First-principles data

| compound | system | theory | remark | EB(Si 2p3/2) (adsorbate-free surface E_vac = 0, calibrated to one experimental line) [eV] | Si 2p3/2 binding energy shift relative to the substrate peak [eV] | initial-state contribution to the Si 2p3/2 core-level shift relative to the substrate peak [eV] | ΔBE_final(Si 2p3/2) vs. substrate peak [eV] |
|---|---|---|---|---|---|---|---|
| pristine β-Si3N4(0001) | surface Si atom (bonded to 3 N, and to F of the adsorbate; 0.2 Å below the adsorbate-free surface's top heavy atom) beside the adsorbed product of the step WF5* → WF4* + F* (earlier: WF6 dissociates at its bond to F), surface concentration Γ = 0.67 nm⁻² | r²SCAN ΔSCF on r²SCAN+rVV10 geometries | its lab check passed, but had no case like this; the surface is metastable, as it has a lower form; the product may have lower forms | 106.64 | -0.17 | -0.51 | 0.34 |